First-principles data

## Li$_{2}$Rb$_{2}$STe$_{3}$Zn$_{2}$ in C2
rSCAN results
remark: doubtful: it includes the strain energy of another functional's geometry
formation energy from the elements: -1.06 eV atom⁻¹

## IrSn in P-3m1, Sb substituting for Ir, 1 in 18
r²SCAN results
remark: doubtful
ΔE$_{sub}$: 1.61 eV

## Ag$_{8}$In$_{3}$Sr$_{3}$ in C2/m, neutral vacant silver site (6-fold site), pure-element reservoirs, 28-atom supercell
r2SCAN+D3(BJ)-ATM results
remark: doubtful: it includes the strain energy of another functional's geometry
E$_{f}$: 0.53 eV

## NbO$_{6}$Pb$_{2}$Ti in P4/mmm, antimony on the lead site, substitution level 1/8
r²SCAN results
density of electronic states g(E) within roughly 0.4 eV on either side of the Fermi level: 0.325 states/eV per atom

## Ba2CuSi2O7 in P-421m, Bi substituting for Si, 1 in 8
PET-OMat-S+D3(BJ) (machine-learned potential) results
ΔE$_{sub}$: 7.53 eV

## CuLaRuY, (110) film, ~7 Å thick
HSE06 results
density of electronic states g(E) within roughly 0.2 eV on either side of the Fermi level: 0.628 states/eV per atom

## NiS$_{6}$Ta$_{2}$ in C2/m, sheet, 2-layer-thick film
PBEsol results
density of electronic states g(E) within roughly 0.2 eV on either side of the Fermi level: 0.170 states/eV per atom

## Al$_{2}$CO in I-42d, (1 1 0) surface plane, 7.8 Å slab
PBEsol results
EA: 3.95 eV

## FeNiSn$_{2}$V$_{2}$ in I-42d, (1 1 0) surface plane, 6.1 Å slab
PBEsol results
remark: doubtful
largest atomic spin magnetic moment: 1.328 μ_B

## Ti2ZrMoTe8 in P2/m, sheet, 1 layer
PBEsol+DMFT results
remark: not the ground state
maximum PM-phase persistent d-shell moment: 1.369 μ_B
max. instantaneous d moment: 2.218 μ_B

## ferroelectric LiNbO3 in R3c, In substituting for Nb, 1 in 8
TM results
total spin magnetic moment of the cell: 2 μ_B
largest atomic spin magnetic moment: 0.445 μ_B

## BTi in Cmcm, (1 0 0) surface plane, 9.8 Å slab
LDA results
work function φ: 4.04 eV

## corundum-type O$_{3}$V$_{2}$ in R-3c, (10-11) surface plane, 7.9 Å slab
PBEsol results
remark: doubtful
work function φ: 4.18 eV
measured: O3V2 (R-3c): work function 4.9 eV (photoemission spectroscopy)

## Pt9AuCu2 in P4/mmm, neutral Pt vacancy (site 2 of 4), 48-atom cell, from the pure elements
HSE06 results
remark: doubtful: it includes the strain energy of another functional's geometry
E$_{f}$: 1.72 eV

## Pd$_{8}$Ti$_{2}$V in C2/m, (0 0 1) surface plane, 11.9 Å slab
PBEsol results
surface energy σ: 2.08 J m-2

## AlBiO$_{4}$ in Cmmm, neutral aluminum on the bismuth site, pure-element reservoirs, 24-atom supercell
BLYP results
remark: doubtful: it includes the strain energy of another functional's geometry
E$_{f}$: -4.14 eV

## Cs3Bi3S3Te2Se in Cm
TASK results
remark: doubtful
hole effective mass (harmonic mean over directions): 1.671 m_0

## Ga6Al2Se5S3 in P3m1, Te substituting for S (site 2 of 3), 1 in 9
RS-DDH results
computed maximum gap around the Fermi energy: 2.020 eV
computed HOMO-LUMO gap: 2.020 eV

## CoSb$_{2}$Y in P4/nmm, neutral hydrogen in an interstitial position, 32 atoms per supercell
HSE06 results
density of electronic states g(E) within roughly 0.4 eV on either side of the Fermi level: 0.301 states/eV per atom
spin polarization near the Fermi level: -21.66 %
total spin magnetic moment of the cell: 13.17 μ_B
largest atomic spin magnetic moment: 1.774 μ_B

## L10 AuCu, chromium on the copper site, substitution level 1/16
r²SCAN results
lattice constant a: 2.850 angstrom
cell parameter along the c axis: 3.609 angstrom
average distance from the dopant site to its 12 nearest neighbors: 2.776 angstrom
atomic volume change ΔΩ/Ω$_{0}$: 0.916 %

## B$_{2}$Ba$_{2}$CoO$_{6}$ in C2/m, (0 1 0) surface plane, 7.9 Å slab
PBEsol results
remark: not the ground state
ionisation energy: 3.82 eV

## As$_{6}$Ba$_{3}$Ir$_{3}$NiRu$_{2}$ in F222
PBEsol+DMFT results
maximum PM-phase persistent d-shell moment: 0.140 μ_B
max. instantaneous d moment: 1.466 μ_B
effective mass enhancement: 1.085

## Cu3Au-type Pt$_{3}$Ti, zirconium on the titanium site, 25% Zr substitution
PBEsol+DMFT results
maximum PM-phase persistent d-shell moment: 0.114 μ_B
max. instantaneous d moment: 1.552 μ_B

## VCr3Ru4 in Im-3m
r²SCAN results
remark: doubtful: the cell and its end members may not have kept one structure
mixing energy relative to VRu and CrRu in the Pm-3m structure: -35.77 meV/atom